| crystal | case | functional | remark | binding energy (positive if bound) relative to interstitial H 4.1 Å into the amorphous Al2O3 (Fermi level at the CBM of amorphous InGa3Zn2O8) [eV] |
|---|---|---|---|---|
| O vacancy with added H near the amorphous Al2O3/amorphous InGa3Zn2O8 interface | 5.2 Å into the amorphous Al2O3 from interface 1 | r2SCAN | one site in one model; a lower structure may be missing; not checked against measurements | 0.34 |